r²SCAN predicts that Fe2Co3Si (#164) has a shear modulus μ of 122 GPa and a Young modulus of 307 GPa.
r²SCAN predicts that BaLaSi2 (#63) has a shear modulus μ of 33 GPa and a Young modulus of 79 GPa.
r²SCAN predicts that ordered MgSe0.5S0.5 (#166) has a shear modulus μ of 51 GPa and a Young modulus of 124 GPa.
r²SCAN predicts that ordered InSe0.75S0.25 (#186) has a shear modulus μ of 12 GPa and a Young modulus of 30 GPa.
r²SCAN predicts that RaSnO3 (#166) has a shear modulus μ of 47 GPa and a Young modulus of 122 GPa.
r²SCAN gives ScPd (#225) a shear modulus μ of 18 GPa and a Young modulus of 51 GPa.
r2SCAN+rVV10 predicts that BaHfS3 (Pnma) has a shear modulus μ of 39 GPa and a Young modulus of 102 GPa.
r²SCAN gives Er3CSe2 (#71) a shear modulus μ of 68 GPa and a Young modulus of 165 GPa.
r²SCAN gives La2Ni3ZnSi4 (#115) a shear modulus μ of 71 GPa and a Young modulus of 177 GPa.
r2SCAN+rVV10 gives TaV4Sb4 (I4/m) a shear modulus μ of 50 GPa and a Young modulus of 118 GPa.
r2SCAN+rVV10 gives β-selenium dioxide a shear modulus μ of 18 GPa and a Young modulus of 45 GPa.
r²SCAN gives Sr2LuPt7P3 (I-4m2) a shear modulus μ of 58 GPa and a Young modulus of 155 GPa.
r²SCAN predicts that ScNbC2 (#166) has a shear modulus μ of 175 GPa and a Young modulus of 421 GPa.
r²SCAN gives Dy6TlSi2 (#71) a shear modulus μ of 38 GPa and a Young modulus of 95 GPa.
r2SCAN+rVV10 predicts that AgMgGaSe3 (#122) has a shear modulus μ of 17 GPa and a Young modulus of 47 GPa.
In the lab, V2O3 (R-3c) shows a shear modulus of 81.2 GPa (α-Al2O3 type (trigonal), single crystal, 298 K, Hill average, ultrasonic pulse). r²SCAN gives karelianite (vanadium sesquioxide) a shear modulus μ of 92 GPa and a Young modulus of 239 GPa.